## BaSr$_{2}$Cd$_{3}$O$_{6}$ [C2, no. 5]
DFT-r2SCAN results
remark: doubtful
hole mass (harmonic mean over directions): 2.852 m_e

## CuHg2AlTe4 [Pmn21]
DFT-r2SCAN results
computed band gap: 0.48 eV

## Al$_{2}$IrCrO$_{8}$ [Cmmm, no. 65]
DFT-HSE06 results
net magnetic moment: 0.25 μB/atom

## TaW$_{2}$Cu [Fm-3m, no. 225]
DFT-PBEsol results
computed band gap: 0.00 eV